## O vacancy defect near the polar-face SiO2/4H-SiC interface, model no. 3, 5.3 Å into the amorphous SiO2 from interface 1, the Si face, (0001), of 4H-SiC against SiO2, at a site bonded to 2 Si
TASK results
remark: one site in one model; a metastable level in HSE06; not converged with the cell's size; the same calculation in HSE06 missed its lab check
(+2/+1) charge transition level above the VBM of 4H-SiC: 1.45 eV